Simulation summary

Q: What does SevenNet-0 (machine-learned potential) give for substitutional Nb on the Ta site (NbTa) (next to 4 Mo and 4 W) in Ta4W3Mo [Pmmm] (site fraction 1/16)?
A: The substitution energy is 0.06 eV.

Task: estimate the DFT-PBEsol result for the (001) facet of Au4Ag3In2 [C2/m] (8.4 Å slab).
Answer: work function 4.46 eV

Q: What does DFT-HSE06 give for substitutional Br on the S site (BrS) (site 4 of 4) in ZrMoS4 [P-3m1] (site fraction 1/32)?
A: The density of states within about 0.4 eV of the Fermi level is 0.225 states/eV per atom.

Q: What does DFT-r2SCAN give for substitutional Sn on the In site (SnIn) (next to 4 Ag and 6 Au) in Au3Ag2In3 [C2/m] (site fraction 1/9)?
A: The density of states within about 0.4 eV of the Fermi level is 0.291 states/eV per atom.

Task: estimate the PBEsol+DMFT result for a neutral Co-on-Hf antisite in YHfCo4 [F-43m] (24-atom cell).
Answer: largest lasting moment of a d shell in the paramagnet 1.427 μB and largest instantaneous moment of a d shell 1.765 μB

Q: What does r2SCAN-L give for the (11-20) facet of BaSrF2 [R-3m] (6.6 Å slab)?
A: The calculated band gap is 0.00 eV.

Task: estimate the r2SCAN+D4 result for a neutral Bi monovacancy (VBi) in BaCaBiBr [R-3m] (supercell of 32 atoms) (remark: doubtful).
Answer: calculated widest gap near the Fermi level 0.606 eV

Task: estimate the DFT-PBEsol result for a neutral Pt monovacancy (VPt) (next to 7 Co, 1 Ni and 4 Pt) in Co5Pt6Ni [Immm] (supercell of 36 atoms) (remark: doubtful).
Answer: net spin moment of the cell 35.9 μB

Q: What does HSE12s give for SrTiO3 [P21/m]?
A: The calculated smallest direct gap is 6.232 eV.
Experimentally, SrTiO3 (cubic perovskite) has a smallest direct gap of 3.75 eV (298 K, Gamma-Gamma).

Q: What does DFT-HSE06 give for In4Ga3AlSb8 [Cm]?
A: The calculated widest gap near the Fermi level is 0.286 eV and the calculated gap between filled and empty levels is 0.286 eV.

Q: What does PET-OMat-S+D3(BJ) (machine-learned potential) give for substitutional Zn on the Li site (ZnLi) (site 2 of 3) in Li7TaO6 [R3] (site fraction 1/14)?
A: The substitution energy is 3.78 eV.

Task: estimate the DFT-PBEsol result for the (10-10) facet of RuCoCu [P-3m1] (8.9 Å slab).
Answer: density of states within about 0.2 eV of the Fermi level 1.226 states/eV per atom, spin polarisation near the Fermi level -2.67 % and largest spin moment on one atom 1.743 μB